Calculated properties

We ran GGA-PBEsol on ScTl2InCl6 (R3) (-3% uniaxial strain along [1-100]) and found that its mean ε_trans is 1.598 %. We ran r²SCAN on TiIrGe (P-6m2) (-1.5% uniaxial strain along [0001]) and found that its mean ε_trans is 0.196 %. When CaAg2Ge2 (I4/mmm) (-2% uniaxial strain along [110]) is calculated with r²SCAN, the mean ε_trans is 0.650 %. We ran r²SCAN on Ta3ZrW2 (P4/mmm) (+1% uniaxial strain along [001]) and found that its mean ε_trans is -0.287 %. When MgAg2SnSe4 (P-42m) (-3% uniaxial strain along [001]) is calculated with r²SCAN, the mean ε_trans is 1.267 %. When kesterite Cu2ZnSnS4 (-1.5% uniaxial strain along [001]) is calculated with r²SCAN, the mean ε_trans is 0.583 %. We ran r²SCAN on Li2Hg2PSb (R3m) (-1% uniaxial strain along [1-100]) and found that its mean ε_trans is 0.297 %. We ran r²SCAN on SrRhSn (P4/nmm) (+2% uniaxial strain along [110]) and found that its mean ε_trans is -0.615 %.